β-Si3N4(0001) (NH2: 6.0 nm⁻², NH: 6.0 nm⁻²), etch step (*N)2SiF2 + HF(g) + iPrOH(g) → (*N)SiF3 + *NH + CH3(CH(CH3)(OH))(g) (HF breaking the Si-N back bond, with iPrOH as the proton's relay; once the site has reacted with 1 HF; the site also has a dative bond to *NH2), 1.50 nm² cell by r2SCAN+rVV10 -> highest occupied level of the slab relative to the vacuum level before reaction -4.58 eV, E_LUMO − E_vac of the slab before reaction -0.71 eV, slab HOMO energy vs. vacuum after reaction, with any gas-phase product removed -4.53 eV, lowest unoccupied eigenvalue of the reacted slab, referenced to the vacuum level, with no gas-phase products present -0.58 eV
PH3 on the Ni/Si-terminated NiSi(010) surface (b < a < c setting) by r2SCAN+rVV10//rev-vdW-DF2 (remark: the same calculation in rev-vdW-DF2 missed its lab check on binding energies) -> free energy of adsorption with harmonic vibrational contributions at 200 °C and 10 Pa 0.02 eV, free energy of adsorption with harmonic vibrational contributions at 300 °C and 10 Pa 0.25 eV, free energy of adsorption with harmonic vibrational contributions at 400 °C and 10 Pa 0.47 eV
clean (110)-oriented RuAl surface, surface Ru atom (bonded to 6 Al and 4 Ru, and to F of the adsorbate; level with the adsorbate-free surface's top heavy atom) beside reacted XeF2 (split into Xe (on Ru), F (on Al) and F (on Al and Ru)), coverage 1.00 per nm² by r2SCAN ΔSCF on r2SCAN+rVV10 geometries (remark: its lab check passed, but had no case like this; its calibration, in a metal, may not carry over; other products may be lower) -> Ru 3d5/2 core-level binding energy relative to EF (calibrated against one experimental peak) 278.52 eV
initially clean α-Al2O3(0001) after 1:2 replacement of oxygen by bromine (2.9 O nm⁻² replaced), 1.37 nm² cell by r2SCAN+rVV10 (remark: a rebuilt layer, which a real surface needn't reach) -> no. of broken back bonds (whole cell) 1
gaseous AlCl3(NHMe2), name: trichloro(dimethylamine)aluminium by ωB97X-D3(BJ) -> vibrational zero-point energy 2.780 eV
NH3* decomposition to NH2* and H* on the (111) face of rhodium carrying 1.3 acetylacetonate groups per square nanometer, 1.57 nm² cell, acac: acetylacetonate by harmonic transition-state theory on r2SCAN+rVV10//rev-vdW-DF2 (remark: the same calculation in rev-vdW-DF2 missed its lab check on clean surfaces' barriers; any barrier to entering the layer is left out; the slab's lower magnetic state isn't used) -> log₁₀ of the reaction probability per gas-surface collision at 300 °C, without blocking by the layer -2.2
CH3CCCCH2 adsorbed on CsCl-type RuSi(110) with Ru/Si termination by optB88-vdW//rev-vdW-DF2 (remark: the same calculation in rev-vdW-DF2 missed its lab check) -> formation energy w.r.t. CH4(g) + H2(g) 6.16 eV
tetragonal polymorph of ZrO2 (P42/nmc) with 6.25% of its cation sites taken by Sc and 3.12% by Mo, stress-free, one quasi-random Zr29Sc2MoO64 cell by DFT (r2SCAN) (remark: not checked against measurements) -> ⟨ε∞⟩ 5.11
the gas-phase dissociative ionization e⁻ + AlH2(NCO) → AlH(NCO)⁺ + H + 2 e⁻ by B2GP-PLYP-D3(BJ)//ωB97X-D3(BJ) (remark: not checked against measurements) -> 0 K thermochemical limit for the reaction 10.77 eV
the reactant complex of the gas-phase oxidative addition MoCp2 + SiH4 → MoH(SiH3)Cp2, triplet by ωB97M-V//ωB97X-D3(BJ) (remark: not checked against measurements) -> enthalpy at 298 K with respect to the infinitely separated reactants -9.3 kJ/mol
wurtzite GaN with Yb on 25% of the cation sites, stress-free, one quasi-random Ga36Yb12N48 cell, lowest unconstrained path found for polarization reversal in 48 formula units by r2SCAN+rVV10 (remark: 4f levels left out) -> transition-state cell volume normalized per cation site 25.53 Å^3, saddle-point c/a ratio 1.587, computed energy gap (at the transition state) 2.09 eV
solid Zn(C11H22N2OPS)2 (C11H22N2OPS has SMILES CC(C)P([S-])(=NC(=O)N1CCCC1)C(C)C), molecular crystal, space group P-1, 2 formula units per primitive cell by rev-vdW-DF2 -> mean Zn-O bond length 1.984 angstrom, mean Zn-S bond length 2.315 angstrom, smallest intermolecular S–H separation 2.73 angstrom, smallest intermolecular C–H separation 2.65 angstrom, smallest intermolecular N–H separation 2.59 angstrom